First-principles data

Within GGA-PBE, a sheet of CuO is found to have a DOS near E_F (about ±0.4 eV) of 0.476 states/eV per atom. Ru2CoNiSi8 in C2/m ((001)-plane biaxial strain: +2%) was studied in GGA-PBE, where its DOS near E_F (about ±0.4 eV) equals 0.242 states/eV per atom, its E(ε) − E(0) equals 8.324 meV atom⁻¹ and its mean in-plane stress (negative in compression) equals 4.881 GPa. rutile VO2 in P42/mnm (starting from the P21/c structure) was studied in GGA-PBEsol, where its DOS near E_F (about ±0.4 eV) equals 0.555 states/eV per atom, its electron spin polarization in an energy window around E_F equals 78.78 % and its highest spin moment of any atom equals 1.033 μB. HfZr2NbO8 in Pmm2 (+1.6% axial strain in the [001] direction) was studied in GGA-PBE (remark: doubtful), where its DOS near E_F (about ±0.4 eV) equals 0.262 states/eV per atom.